DFT results

GGA-PBEsol predicts that β-BaZrF6(110) (thickness t = 15.8 Å) has a conduction band minimum below the vacuum level of 2.10 eV.